Calculated properties

When double perovskite Ba2INaO6 is calculated with DFT-r2SCAN, the specific heat c_v at 298 K is 0.380 kJ/(kg K).

We ran DFT-r2SCAN on CuPt-ordered Ga2AsP (R3m) and found that its specific heat c_v at 298 K is 0.366 kJ/(kg K).